We ran DFT (PBEsol) on cubic BaTiO3 (Pm-3m) (remark: doubtful) and found that its harmonic mean of the directional hole effective masses is 1.137 m0. We ran DFT-LDA on NaSc2AgO4 (C2/m) and found that its harmonic mean of the directional hole effective masses is 1.856 m0.